| formula | space group | experiment | functional | remark | formation energy per atom [eV per atom] |
|---|---|---|---|---|---|
| TiPt2S6 | P-31m | - | r2SCAN+rVV10 | - | -0.8 |
| Ba3Zn2Sn4 | C2/m | - | r²SCAN | - | -0.7 |
| HfIrIn5 | P4/mmm | - | PET-MAD-S 1.6 (machine-learned potential) | - | -0.2 |
| HfAuZn4 | P6/mmm | - | TPSS | doubtful: it includes the strain energy of another functional's geometry | -0.2 |
| YInCu2O2Se2 | P4mm | - | SCAN+rVV10 | doubtful: it includes the strain energy of another functional's geometry | -1.5 |
| ordered MnIr2In0.5Al0.5 | P4/mmm | - | r²SCAN | - | -0.5 |
| Pd7Al3 | C2/m | - | SCAN+rVV10 | doubtful: it includes the strain energy of another functional's geometry | -0.8 |
| Ir3Ni3Cu | Cm | - | SevenNet-l3i5 (machine-learned potential) | - | 0.0 |
| RuCo5Cu2 | P-6m2 | - | r²SCAN | doubtful: it includes the strain energy of another functional's geometry | 0.1 |
| Sc6ZnTe2 | P-62m | - | OFR2 | doubtful: it includes the strain energy of another functional's geometry | -0.7 |
| Sc2O3 | R3m | Sc2O3 (cubic, Ia-3): formation enthalpy = -1909 kJ/mol, or -3.957 eV/atom | AM05 | doubtful: it includes the strain energy of another functional's geometry | -3.4 |
| Nb2CrFe3 | P63/mmc | - | PET-OMat-S (machine-learned potential) | - | -0.1 |